DFT results

phonons at Γ and the response to a field (r2SCAN+rVV10) gives CuHg2AlTe4 (copper mercury aluminum telluride) (I-4, #82) (temperature: 300, bands: hse06, carriers: holes, doping: 19) an AMSET input static dielectric constant ε_0 of 16.9 and an effective polar optical phonon energy of 12 meV.

phonons at Γ and the response to a field (r2SCAN+rVV10) gives stannite-type silver zinc tin sulfide an AMSET input static dielectric constant ε_0 of 9.6 and an effective polar optical phonon energy of 35 meV.

phonons at Γ and the response to a field (r2SCAN+rVV10) predicts that stannite Cu2CdSiTe4 (temperature: 600, carriers: electrons, doping: 19) has an AMSET input static dielectric constant ε_0 of 12.5 and an effective polar optical phonon energy of 20 meV.

phonons at Γ and the response to a field (r2SCAN+rVV10) predicts that TeSe5 (C2, #5) has an AMSET input static dielectric constant ε_0 of 15.1 and an effective polar optical phonon energy of 15 meV.

phonons at Γ and the response to a field (r2SCAN) gives skutterudite Ge3Ir2S3 an AMSET input static dielectric constant ε_0 of 16.9 and an effective polar optical phonon energy of 29 meV.

phonons at Γ and the response to a field (r2SCAN) predicts that CsPN2 (C2/c, #15) has an AMSET input static dielectric constant ε_0 of 8.3 and an effective polar optical phonon energy of 24 meV.

phonons at Γ and the response to a field (r2SCAN) gives CBTS (P3_121, #152) (temperature: 900, bands: hse06, carriers: holes, doping: 19) an AMSET input static dielectric constant ε_0 of 11.6 and an effective polar optical phonon energy of 26 meV.

phonons at Γ and the response to a field (r2SCAN+rVV10) gives Sb2TeSe2 (R-3m, #166) an AMSET input static dielectric constant ε_0 of 246.0 and an effective polar optical phonon energy of 20 meV.

phonons at Γ and the response to a field (r2SCAN) gives Ba2(CN2)F2 (Cmce, #64) (temperature: 900, bands: hse06, carriers: holes, doping: 19) an AMSET input static dielectric constant ε_0 of 9.8 and an effective polar optical phonon energy of 39 meV.

phonons at Γ and the response to a field (r2SCAN) predicts that Ag2Ga2TeS3 (C2, #5) has an AMSET input static dielectric constant ε_0 of 10.1 and an effective polar optical phonon energy of 31 meV.

phonons at Γ and the response to a field (r2SCAN+rVV10) predicts that Bi4Te3Se3 (R3m, #160) (temperature: 600, bands: hse06, carriers: holes, doping: 19) has an AMSET input static dielectric constant ε_0 of 62.1 and an effective polar optical phonon energy of 18 meV.

phonons at Γ and the response to a field (r2SCAN) gives CuAlGeSe4 (I-4, #82) an AMSET input static dielectric constant ε_0 of 10.4 and an effective polar optical phonon energy of 32 meV.